## GaInAg₂Se₂Te₂ (C2), Bi substituting for Se (Bi_{Se}), 1 in 8
r²SCAN+rVV10 results
remark: doubtful: it includes the strain energy of another functional's geometry
substitution energy: 1.79 eV

## Zr₂N₂Se (P6₃/mmc), (101̄1)-oriented surface, 6.1 Å film
HSE06 results
surface energy γ: 1.50 J/m^2

## Sn₂Au₂CuAg (Immm), (001)-oriented surface, 6.8 Å film
r2SCAN results
average nearest-neighbor distance: 2.827 Å
film thickness t from the outermost nuclear positions: 4.292 Å
minimum distance between any two atoms: 2.757 Å

## MnNb₅ (P4/mmm)
r2SCAN results
volume: 16.7 Å^3/atom

## AlNi₄Hf₂Mg (P3̄m1)
MACE-MPA-0 (machine-learned potential) results
volume: 14.9 Å^3/atom

## ZrAuCu (P-6m2), (11-20) surface, 13.4 Å film
HISS results
work function φ: 4.31 eV

## Zn₂Ag₂Ca (I4/mmm), (100)-oriented surface, 6.3 Å film
r2SCAN results
work function φ: 3.76 eV

## ferroelectric lithium metaniobate, Te substituting for Nb (Te_{Nb}), 25% Te
HSE06 results
calculated max. energy gap near E_F: 2.478 eV
calculated energy gap between occupied and unoccupied states: 0.673 eV
largest atomic spin magnetic moment: 0.160 μ_B
experimental value: undoped LiNbO3 (trigonal, R3c): band gap = 4.0 eV

## RhTeS₂ (R3̄m), (112̄0)-oriented surface, 10.6 Å film
r²SCAN+SOC results
calculated band-gap energy: 0.00 eV

## AlWO₄ (C2/m), Re substituting for Al (Re_{Al}), 1 in 8
r²SCAN+D3(BJ)-ATM results
remark: doubtful
total magnetic moment per cell: 2.08 μ_B

## 1T-hafnium(IV) selenide (P3̄m1), 2D form, 1 layer
r²SCAN+D3(BJ) results
formation enthalpy: -1.48 eV per atom

## H₃Sn₂PCO₃Cl₂ (P1̄), As substituting for P (As_{P}), 1 in 4
HSE06 results
remark: doubtful: it includes the strain energy of another functional's geometry
substitution energy: 3.41 eV